Computed values

Within harmonic transition-state theory on r²SCAN+rVV10//rev-vdW-DF2, MoO–acac bond cleavage in MoO(acac)*, leaving MoO* and acac*, on Mo(321) (acac: acetylacetonate) (remark: the same calculation in rev-vdW-DF2 missed its lab check on barriers; the barrier may be far too high, as the path may not begin at the reactant's lowest pose; no saddle, as the path falls straight to the products) is found to have a lg(k_fwd/s⁻¹) at 200 °C of -3.4, a lg(k_fwd/s⁻¹) at 300 °C of -0.5, a lg(k_fwd/s⁻¹) at 400 °C of 1.5 and a log10 k_b (s⁻¹ per site, unit coverages) at 300 °C of 1.7. Within harmonic transition-state theory on RPBE//rev-vdW-DF2, the reaction Ru(cymene)(chd)* → Ru(cyclo[CH2CHCHCHCHCH])(cymene)* + H* on Ru(0001) precovered with 10.1 H per nm² (1.59 nm² cell, chd: 1,3-cyclohexadiene, cymene: p-cymene) (remark: the search may have missed a lower arrangement of the layer; may be too fast, as any rise to the separated fragments isn't counted; the reactant is unbound in this method, so this means little) is found to have a lg(k_fwd/s⁻¹) at 200 °C of 13.0, a lg(k_fwd/s⁻¹) at 300 °C of 13.1 and a lg(k_fwd/s⁻¹) at 400 °C of 13.1.